{"compound": "Cu₉GaAl₂", "space_group": "P4/mmm", "method": "PBEsol", "density of states within about 0.4 eV of the Fermi level [states/eV per atom]": 0.291}
{"compound": "BaAg₂GaGe", "system": "thin (100)-oriented layer, about 9 Å thick (on the ordered crystal's own axes)", "method": "HSE06", "density of states within about 0.2 eV of the Fermi level [states/eV per atom]": 0.471}